{"formula": "Hf2CuSi4", "sg": "Cmcm", "case": "r2SCAN-relaxed structure, c < a < b", "xc": "r2SCAN with spin–orbit coupling", "G/A (ballistic) across (001) [×10¹⁵ S/m²]": 0.352, "G/A (ballistic) across (100) [×10¹⁵ S/m²]": 0.398, "G/A (ballistic) across (010) [×10¹⁵ S/m²]": 0.165, "G/A (ballistic) across (110) [×10¹⁵ S/m²]": 0.397, "G/A (ballistic) across (101) [×10¹⁵ S/m²]": 0.336, "G/A (ballistic) across (011) [×10¹⁵ S/m²]": 0.352}
{"formula": "InGaZnO4 quenched into the amorphous state at 270 K ps⁻¹", "case": "O atom (bonded to 1 In and 2 Ga; 3.18 Å from the defect) at an O vacancy (charge +2; the missing O was bonded to 1 In, 1 Ga and 1 Zn; nearest metals Zn at 2.0 Å, In at 2.3 Å, Ga at 2.5 Å, Zn at 3.1 Å and In at 3.3 Å)", "xc": "HSE06 on r2SCAN geometries", "remark": "such values missed their lab check; a learned potential made the glass", "oxygen-17 quadrupolar coupling C_Q [MHz]": 4.34}
{"formula": "amorphous In-Ga-Zn-O (In:Ga:Zn = 5:1:6)", "case": "Zn atom (bonded to 3 O; to 4 O without the defect; 1.74 Å from the defect) at an O vacancy (charge 0; the missing O was bonded to 2 In and 2 Zn; nearest metals Zn at 1.7 Å, In at 1.8 Å, In at 2.0 Å, Zn at 2.4 Å and Zn at 3.1 Å)", "xc": "LAK on r2SCAN geometries", "remark": "such values missed their lab check; a learned potential made the glass; the sign means little, as η is near 1", "zinc-67 quadrupolar coupling C_Q [MHz]": -9.5}
{"formula": "the gas-phase dissociative electron attachment e⁻ + SnOI → SnO + I⁻", "xc": "B2GP-PLYP-D3(BJ)//ωB97X-D3(BJ)", "remark": "not checked against measurements", "thermochemical onset at 0 K [eV]": -2.36}
{"formula": "the reaction cyclo[CH(SiH3)CHCHCHCH]* → (Cp)* + SiH3* on Si-terminated C54-TiSi2(111)", "xc": "rev-vdW-DF2", "remark": "not checked against measurements; the surface itself rearranges", "reaction energy with each species adsorbed separately [eV]": -0.46}
{"formula": "a-Si3N4 with an areal density of 4.3 per nm² for NH2 and 4.3 per nm² for NH", "case": "reaction N-H* + Ru(EtCp)(NC4H4) → N-Ru(EtCp)* + pyrrole (Ru(EtCp)(NC4H4) = (ethylcyclopentadienyl)(pyrrolyl)ruthenium) at a full inhibitor layer of acetylacetone (enol) (bound by Hacac + NH2* → C5H7O2* + NH3; 3.4 per nm²), 1.16 nm² supercell", "xc": "r2SCAN+rVV10", "remark": "not checked against measurements; from a constrained structure, not a true saddle; its edge-sharing tetrahedra may be unusually reactive; one patch of a glass that a learned potential made; the slab has a lower form", "ETS − E(separated reactants) [eV]": 5.17, "energy barrier with respect to the adsorbed state [eV]": 5.90, "TS energy on the inhibited surface relative to that on the uninhibited surface, each at its best site [eV]": 4.89}
{"formula": "clean (110) surface of molybdenum", "case": "Ta atom (bonded to 5 N, and to 4 Mo of the surface) of intact adsorbed Ta(NMe2)5, 0.89 nm⁻² coverage", "xc": "r2SCAN+rVV10", "remark": "partly dissociated, with a bond stretched by over 18%; at best metastable, as a reacted form is lower", "minimum bond distance r_min(Ta–N) [Å]": 2.05, "longest Ta–N bond length [Å]": 2.51, "minimum Ta–Mo bond distance to the substrate [Å]": 2.87, "longest Ta–Mo(surf) bond length [Å]": 3.41, "Δz above the uppermost heavy atom of the adsorbate-free surface [Å]": 2.6}
{"formula": "amorphous Ga-Zn-O with Ga:Zn = 5:1", "case": "Ga atom (bonded to 4 O; 3.95 Å from the defect) at interstitial H (charge -1; as a hydroxyl; nearest metals Ga at 2.3 Å, Zn at 2.4 Å, Ga at 2.5 Å, Ga at 2.6 Å and Ga at 2.7 Å)", "xc": "DFT-r2SCAN", "remark": "such values missed their lab check; a learned potential made the glass; metals trap two of the electrons, and in HSE06 such forms are almost never as stable as charge +1; includes a lasting rearrangement of the glass", "NQCC C_Q for Ga-71 [MHz]": -19.6, "ηQ": 0.84}
{"formula": "amorphous SiO2 with 4.1 OH per nm²", "case": "reaction O-H* + PCl3 → O-PCl2* + HCl, 1.45 nm² cell, gas at 10 Pa", "xc": "transition-state theory on optB88-vdW//r2SCAN+rVV10", "remark": "not checked against measurements; one patch of a glass that a learned potential made; the slab has a lower form", "−kB d ln k_des/d(1/T) of the gaseous product at 250 °C [eV]": 0.30, "log10[k_des(product) (s⁻¹)] at 250 °C": 12.3}
{"formula": "isolated neutral Li–Ca atom pair", "case": "lowest-energy electronic solution found, vs. two non-interacting atoms", "xc": "scalar-relativistic ωB97M-V", "remark": "not checked against measurements", "interaction energy at a separation of 0.07 Å [eV]": 7773.2, "interaction energy at a separation of 0.1 Å [eV]": 4625.0, "interaction energy at a separation of 0.125 Å [eV]": 3269.0, "interaction energy at a separation of 0.15 Å [eV]": 2434.9, "interaction energy at a separation of 0.2 Å [eV]": 1494.5, "interaction energy at a separation of 0.25 Å [eV]": 985.5}
{"formula": "Cl-covered InP(110) at a coverage of 10.9 Cl atoms/nm², starting from the clean surface", "case": "removal of one surface atom as PCl3(g), 1.47 nm² surface cell", "xc": "r2SCAN+rVV10", "remark": "not checked against measurements; a rebuilt layer, which a real surface needn't reach; an upper bound", "removal energy at the easiest site found, with any ligands taken from the surface [eV]": 2.42}
{"formula": "lone Pd adatom on otherwise adsorbate-free α-Al2O3(0001)", "case": "prior to any reaction with the substrate", "xc": "r2SCAN+rVV10", "remark": "this method missed its lab check", "binding energy relative to the free atom (positive = bound) [eV]": 1.84}
{"formula": "gadolinium-doped ZrO2 in the polar Pca2_1 phase, Gd on 6.25% of cation sites with compensating V_O on 1.56% of O sites", "case": "coherently strained (001) film, -2% biaxial, disorder represented by one Zr30Gd2O63 quasirandom cell, single ferroelectric domain, 1-axis long, 3-axis parallel to the fluorite-referenced polarization", "xc": "DFT-r2SCAN", "remark": "not checked against measurements; functionals disagree widely", "e33 [C m⁻²]": -0.03}
{"formula": "diamond cubic Si", "sg": "Fd-3m", "case": "Sb on Si's site next to interstitial H, charge 0, atom: Si with 3 Si at 2.34 to 2.35 Å and 1 Sb at 2.56 Å, 2.6 Å from the defect", "xc": "r2SCAN ΔSCF", "remark": "such values missed their lab check; one k-point can split like atoms by about 0.3 eV; the frozen core may make Si's shifts 10 to 20% too large", "ΔEB(Si 2p) relative to the perfect crystal [eV]": 0.14, "initial-state contribution to the Si 2p core-level shift relative to the perfect crystal [eV]": 0.21, "core-hole screening component of the silicon 2p XPS chemical shift vs. the defect-free crystal [eV]": -0.07}
{"formula": "isolated neutral Xe–La atom pair", "case": "lowest-energy electronic solution found, vs. two non-interacting atoms", "xc": "scalar-relativistic Hartree-Fock", "remark": "not checked against measurements", "interaction energy at a separation of 1.4 Å [eV]": 97.84, "interaction energy at a separation of 1.5 Å [eV]": 72.10, "interaction energy at a separation of 1.6 Å [eV]": 53.17, "interaction energy at a separation of 1.8 Å [eV]": 28.73, "interaction energy at a separation of 2 Å [eV]": 15.75, "interaction energy at a separation of 2.2 Å [eV]": 8.770}
{"formula": "isolated neutral Sc–Mn atom pair", "case": "classical trajectories on the repulsive branch of the lowest potential curve found, Mn impinging on stationary Sc, laboratory impact energy", "xc": "scalar-relativistic r2SCAN", "remark": "not checked against measurements", "cross-section for nuclear stopping at an energy of 222 eV [eV Å²]": 316, "cross-section for nuclear stopping at an energy of 667 eV [eV Å²]": 588, "cross-section for nuclear stopping at an energy of 2222 eV [eV Å²]": 1080, "cross-section for nuclear stopping at an energy of 6666 eV [eV Å²]": 1570}